First-principles data

With DFT (PBEsol), we obtain for MgCuP (space group P-62m) a DOS within ~0.2 eV of EF of 0.035 states/eV per atom, an arithmetic mean of the Voigt and Reuss shear moduli of 53.42 GPa, an isotropic Young's modulus in the Voigt–Reuss–Hill (VRH) scheme of 136.9 GPa, an elastic stiffness constant C11 of 188.3 GPa, an elastic stiffness constant C12 of 66.31 GPa and an elastic stiffness constant C13 of 58.35 GPa.